Simulation summary

Compound & Case & Theory & Remark & Result \\
\hline
gas-phase reaction Si(OCH3)3(CH2CH2CH3) + B(OH)(OSiH3)2 → Si(OCH3)2(CH2CH2CH3)(OB(OSiH3)2) + CH3OH & second reactant: a molecular model of boron's hydroxyl; surface modeled: silica & transition-state theory with Eckart tunneling on ωB97M-V//ωB97X-D3(BJ) & not checked against measurements & log₁₀ of the rate coefficient in cm³ molecule⁻¹ s⁻¹ at 100 °C in the high-pressure limit -28.4; log₁₀ of the rate coefficient in cm³ molecule⁻¹ s⁻¹ at 200 °C in the high-pressure limit -26.0; log₁₀ of the rate coefficient in cm³ molecule⁻¹ s⁻¹ at 300 °C in the high-pressure limit -24.4; log₁₀ of the rate coefficient in cm³ molecule⁻¹ s⁻¹ at 400 °C in the high-pressure limit -23.2 \\
gas-phase reaction MoO₂Br₂ + SiH₃N(CH₃)₂ → MoO₂(N(CH₃)₂)Br + SiH₃Br & - & transition-state theory with Eckart tunneling on r2SCAN-D4//ωB97X-D3(BJ) & not checked against measurements & log₁₀ of the rate coefficient in cm³ molecule⁻¹ s⁻¹ at 100 °C in the high-pressure limit -20.6; log₁₀ of the rate coefficient in cm³ molecule⁻¹ s⁻¹ at 200 °C in the high-pressure limit -19.7; log₁₀ of the rate coefficient in cm³ molecule⁻¹ s⁻¹ at 300 °C in the high-pressure limit -19.0; log₁₀ of the rate coefficient in cm³ molecule⁻¹ s⁻¹ at 400 °C in the high-pressure limit -18.5 \\
gas-phase reaction Hf(MeCp)2(CH3)2 + Si(NH2)4 → Hf(NHSi(NH2)3)(MeCp)2(CH3) + CH4 & second reactant: a molecular model of an amino group; surface modeled: silicon nitride & transition-state theory with Eckart tunneling on r2SCAN-D4//ωB97X-D3(BJ) & not checked against measurements & log₁₀ of the rate coefficient in cm³ molecule⁻¹ s⁻¹ at 100 °C in the high-pressure limit -24.2; log₁₀ of the rate coefficient in cm³ molecule⁻¹ s⁻¹ at 200 °C in the high-pressure limit -22.8; log₁₀ of the rate coefficient in cm³ molecule⁻¹ s⁻¹ at 300 °C in the high-pressure limit -21.8; log₁₀ of the rate coefficient in cm³ molecule⁻¹ s⁻¹ at 400 °C in the high-pressure limit -21.0 \\
gas-phase reaction Al(CH3CH(CH3)O)(CH3)2 + Si(OH)3(Si(OH)3) → Al(Si(OH)3)(CH3)2 + Si(OH)3(OCH(CH3)2) & second reactant: a molecular model of an oxygen vacancy, which is an Si-Si bond; surface modeled: silica & transition-state theory with Eckart tunneling on ωB97M-V//ωB97X-D3(BJ) & not checked against measurements; the pair has a much lower bound form, so the molecule may stay on the site instead; another of the model's groups binds in the highest saddle, which may lie too low; overstated, as the saddle lies below the reactants & log₁₀ of the rate coefficient in cm³ molecule⁻¹ s⁻¹ at 100 °C in the high-pressure limit -13.6; log₁₀ of the rate coefficient in cm³ molecule⁻¹ s⁻¹ at 200 °C in the high-pressure limit -14.5; log₁₀ of the rate coefficient in cm³ molecule⁻¹ s⁻¹ at 300 °C in the high-pressure limit -15.1; log₁₀ of the rate coefficient in cm³ molecule⁻¹ s⁻¹ at 400 °C in the high-pressure limit -15.5 \\
the gas-phase addition MoO2Cl2 + HCHO → Mo(HCOO)(OH)Cl2 & - & transition-state theory with Eckart tunneling on ωB97M-V//ωB97X-D3(BJ) & not checked against measurements; needs a change of spin, so may be far slower; may be far slower at low pressure & base-10 logarithm of the bimolecular rate constant in cm³ molecule⁻¹ s⁻¹ for the singlet path at 100 °C in the high-pressure limit -43.2; base-10 logarithm of the bimolecular rate constant in cm³ molecule⁻¹ s⁻¹ for the singlet path at 200 °C in the high-pressure limit -37.7; base-10 logarithm of the bimolecular rate constant in cm³ molecule⁻¹ s⁻¹ for the singlet path at 300 °C in the high-pressure limit -33.9; base-10 logarithm of the bimolecular rate constant in cm³ molecule⁻¹ s⁻¹ for the singlet path at 400 °C in the high-pressure limit -31.2 \\
gas-phase reaction Si(OCH3)3(CH2CH2CH3) + Si(OH)(CH3)(OSiH3)2 → Si(CH3)(OSiH3)2(OSi(OCH3)2(CH2CH2CH3)) + CH3OH & second reactant: a molecular model of a silanol beside a methyl; surface modeled: a low-k organosilicate & transition-state theory with Eckart tunneling on PBE0-D3(BJ)//ωB97X-D3(BJ) & not checked against measurements & log₁₀ of the rate coefficient in cm³ molecule⁻¹ s⁻¹ at 100 °C in the high-pressure limit -26.2; log₁₀ of the rate coefficient in cm³ molecule⁻¹ s⁻¹ at 200 °C in the high-pressure limit -24.6; log₁₀ of the rate coefficient in cm³ molecule⁻¹ s⁻¹ at 300 °C in the high-pressure limit -23.5; log₁₀ of the rate coefficient in cm³ molecule⁻¹ s⁻¹ at 400 °C in the high-pressure limit -22.7 \\
Zn(CH₃)₂ + CH₃ → Zn(CH₂)(CH₃) + CH₄ (abstraction, gas phase) & - & transition-state theory with Eckart tunneling on PW6B95-D3(BJ)//ωB97X-D3(BJ) & - & log₁₀ of the rate coefficient in cm³ molecule⁻¹ s⁻¹ at 100 °C in the high-pressure limit -17.4; log₁₀ of the rate coefficient in cm³ molecule⁻¹ s⁻¹ at 200 °C in the high-pressure limit -16.4; log₁₀ of the rate coefficient in cm³ molecule⁻¹ s⁻¹ at 300 °C in the high-pressure limit -15.7; log₁₀ of the rate coefficient in cm³ molecule⁻¹ s⁻¹ at 400 °C in the high-pressure limit -15.1 \\
reaction of SnCl₄ with HCOOH to form Sn(HCOO)Cl₃ and HCl in the gas phase & - & transition-state theory with Eckart tunneling on ωB97M-V//ωB97X-D3(BJ) & this method missed its lab check on rates & log₁₀ of the rate coefficient in cm³ molecule⁻¹ s⁻¹ at 100 °C in the high-pressure limit -20.7; log₁₀ of the rate coefficient in cm³ molecule⁻¹ s⁻¹ at 200 °C in the high-pressure limit -19.3; log₁₀ of the rate coefficient in cm³ molecule⁻¹ s⁻¹ at 300 °C in the high-pressure limit -18.3; log₁₀ of the rate coefficient in cm³ molecule⁻¹ s⁻¹ at 400 °C in the high-pressure limit -17.6 \\
gas-phase protolysis Ir(MeCp)(chd) + HCOOH → Ir(HCOO)(chd) + MeCpH & MeCpH: 1-methylcyclopentadiene, chd: 1,3-cyclohexadiene & transition-state theory with Eckart tunneling on PW6B95-D3(BJ)//ωB97X-D3(BJ) & the same calculation in ωB97M-V missed its lab check on rates & log₁₀ of the rate coefficient in cm³ molecule⁻¹ s⁻¹ at 100 °C in the high-pressure limit -34.4; log₁₀ of the rate coefficient in cm³ molecule⁻¹ s⁻¹ at 200 °C in the high-pressure limit -30.4; log₁₀ of the rate coefficient in cm³ molecule⁻¹ s⁻¹ at 300 °C in the high-pressure limit -27.7; log₁₀ of the rate coefficient in cm³ molecule⁻¹ s⁻¹ at 400 °C in the high-pressure limit -25.8 \\
reaction ZrCl₄(g) + SiH₃N(CH₃)₂(g) → Zr(N(CH₃)₂)Cl₃(g) + SiH₃Cl(g) (ligand exchange) & - & transition-state theory with Eckart tunneling on PW6B95-D3(BJ)//ωB97X-D3(BJ) & not checked against measurements & log₁₀ of the rate coefficient in cm³ molecule⁻¹ s⁻¹ at 100 °C in the high-pressure limit -18.8; log₁₀ of the rate coefficient in cm³ molecule⁻¹ s⁻¹ at 200 °C in the high-pressure limit -18.0; log₁₀ of the rate coefficient in cm³ molecule⁻¹ s⁻¹ at 300 °C in the high-pressure limit -17.5; log₁₀ of the rate coefficient in cm³ molecule⁻¹ s⁻¹ at 400 °C in the high-pressure limit -17.1 \\
the gas-phase insertion Pt(MeCp)(CH3)3 + SiCl2 → Pt(SiCl2CH3)(MeCp)(CH3)2 & - & transition-state theory with Eckart tunneling on ωB97M-V//ωB97X-D3(BJ) & this method missed its lab check on rates; may be far slower at low pressure & log₁₀ of the rate coefficient in cm³ molecule⁻¹ s⁻¹ at 100 °C in the high-pressure limit -31.3; log₁₀ of the rate coefficient in cm³ molecule⁻¹ s⁻¹ at 200 °C in the high-pressure limit -28.1; log₁₀ of the rate coefficient in cm³ molecule⁻¹ s⁻¹ at 300 °C in the high-pressure limit -26.0; log₁₀ of the rate coefficient in cm³ molecule⁻¹ s⁻¹ at 400 °C in the high-pressure limit -24.4 \\
bimolecular oxidative-addition reaction between RuH₂(PF₃)₃(g) and H₂(g) producing RuH₄(PF₃)₃(g) & - & transition-state theory with Eckart tunneling on r2SCAN-D4//ωB97X-D3(BJ) & the same calculation in ωB97M-V missed its lab check on rates; in ωB97M-V at 300 °C it's limited by collisions, so only an upper bound; overstated, as the saddle lies below the reactants; may be far slower at low pressure & log₁₀ of the rate coefficient in cm³ molecule⁻¹ s⁻¹ at 100 °C in the high-pressure limit -8.8; log₁₀ of the rate coefficient in cm³ molecule⁻¹ s⁻¹ at 200 °C in the high-pressure limit -8.8; log₁₀ of the rate coefficient in cm³ molecule⁻¹ s⁻¹ at 300 °C in the high-pressure limit -8.7; log₁₀ of the rate coefficient in cm³ molecule⁻¹ s⁻¹ at 400 °C in the high-pressure limit -8.7 \\
the gas-phase ligand exchange SiH2Cl2 + AlH3 → SiH3Cl + AlH2Cl & - & transition-state theory with Eckart tunneling on r2SCAN-D4//ωB97X-D3(BJ) & not checked against measurements; overstated, as the saddle lies below the reactants & log₁₀ of the rate coefficient in cm³ molecule⁻¹ s⁻¹ at 100 °C in the high-pressure limit -12.1; log₁₀ of the rate coefficient in cm³ molecule⁻¹ s⁻¹ at 200 °C in the high-pressure limit -12.3; log₁₀ of the rate coefficient in cm³ molecule⁻¹ s⁻¹ at 300 °C in the high-pressure limit -12.4; log₁₀ of the rate coefficient in cm³ molecule⁻¹ s⁻¹ at 400 °C in the high-pressure limit -12.5 \\
gas-phase ligand exchange Ir(hfac)(CO)2 + AlH3 → IrH(CO)2 + AlH2(hfac) & hfac: hexafluoroacetylacetonate & transition-state theory with Eckart tunneling on PW6B95-D3(BJ)//ωB97X-D3(BJ) & not checked against measurements; overstated, as the saddle lies below the reactants; the pair may be trapped as a complex & log₁₀ of the rate coefficient in cm³ molecule⁻¹ s⁻¹ at 100 °C in the high-pressure limit -10.3; log₁₀ of the rate coefficient in cm³ molecule⁻¹ s⁻¹ at 200 °C in the high-pressure limit -10.9; log₁₀ of the rate coefficient in cm³ molecule⁻¹ s⁻¹ at 300 °C in the high-pressure limit -11.3; log₁₀ of the rate coefficient in cm³ molecule⁻¹ s⁻¹ at 400 °C in the high-pressure limit -11.6 \\
the gas-phase protolysis SiCl4 + (CH3)3CNH2 → SiCl3NHC(CH3)3 + HCl & - & transition-state theory with Eckart tunneling on PW6B95-D3(BJ)//ωB97X-D3(BJ) & the same calculation in ωB97M-V missed its lab check on rates & log₁₀ of the rate coefficient in cm³ molecule⁻¹ s⁻¹ at 100 °C in the high-pressure limit -22.8; log₁₀ of the rate coefficient in cm³ molecule⁻¹ s⁻¹ at 200 °C in the high-pressure limit -21.2; log₁₀ of the rate coefficient in cm³ molecule⁻¹ s⁻¹ at 300 °C in the high-pressure limit -20.2; log₁₀ of the rate coefficient in cm³ molecule⁻¹ s⁻¹ at 400 °C in the high-pressure limit -19.4 \\
gas-phase reaction HfCpCl3 + Si(OOH)(OSiH3)3 → Hf(OOSi(OSiH3)3)CpCl2 + HCl & second reactant: a molecular model of a hydroperoxide; surface modeled: silica & transition-state theory with Eckart tunneling on ωB97M-V//ωB97X-D3(BJ) & not checked against measurements; another of the model's groups binds in the highest saddle, which may lie too low; overstated, as the saddle lies below the reactants & log₁₀ of the rate coefficient in cm³ molecule⁻¹ s⁻¹ at 100 °C in the high-pressure limit -15.9; log₁₀ of the rate coefficient in cm³ molecule⁻¹ s⁻¹ at 200 °C in the high-pressure limit -16.4; log₁₀ of the rate coefficient in cm³ molecule⁻¹ s⁻¹ at 300 °C in the high-pressure limit -16.6; log₁₀ of the rate coefficient in cm³ molecule⁻¹ s⁻¹ at 400 °C in the high-pressure limit -16.8 \\